Computed values

Formula, Space group, System, Functional, Remark, Defect formation enthalpy ΔH_f [eV]
Cd5Zn2Se3Te4, R3m, "neutral Zn vacancy (next to 1 Se and 3 Te), 42-atom cell, from the pure elements", MACE-MPA-0 (machine-learned potential), -, 1.9
TaW4N5 (tantalum tungsten nitride), #187, "neutral N vacancy (site 3 of 3), 40-atom cell, from the pure elements", DFT (r2SCAN), doubtful, -0.2
KNaIn2I4 (potassium sodium indium iodide), #10, "neutral Ar interstitial, 32-atom cell, from the pure elements", rMS-RPBEl, doubtful: it includes the strain energy of another functional's geometry, 1.0
Pt3Cu2Al3, P4mm, "neutral H interstitial, 32-atom cell, from the pure elements", hybrid DFT (HSE06), doubtful: it includes the strain energy of another functional's geometry, 0.4
HfNbPtS6, P3m1, "neutral Pt interstitial, 36-atom cell, from the pure elements", rVV10, -, 0.9
ordered Hg0.6Zn0.4Se, #8, "neutral Hg vacancy (site 2 of 3), 30-atom cell, from the pure elements", r²SCAN+SOC, doubtful: it includes the strain energy of another functional's geometry, 2.1
ordered Cd0.375Zn0.625Se, #25, "neutral Zn vacancy (site 1 of 5), 32-atom cell, from the pure elements", SG4, doubtful: it includes the strain energy of another functional's geometry, 3.4
MgScAu4Al2 intermetallic, #166, "neutral Al on the Au site (next to 4 Al, 6 Au, 3 Mg and 1 Sc), 32-atom cell, from the pure elements", WC, doubtful: it includes the strain energy of another functional's geometry, 1.0
SnGe7Se7Te, #25, "neutral Se vacancy (site 3 of 5), 32-atom cell, from the pure elements", revTPSS, doubtful: it includes the strain energy of another functional's geometry, 2.1
TaNb4CN4, I4mm, "neutral N vacancy (site 4 of 4), 50-atom cell, from the pure elements", hybrid DFT (HSE06), doubtful: it includes the strain energy of another functional's geometry, 0.8
TlTaF6 (thallium tantalum fluoride), #148, "neutral Tl vacancy, 32-atom cell, from the pure elements", AM05, doubtful: it includes the strain energy of another functional's geometry, 4.7
CaLa2Zn intermetallic, #123, "neutral La vacancy, 32-atom cell, from the pure elements", MACE-MPA-0 (machine-learned potential), -, 1.4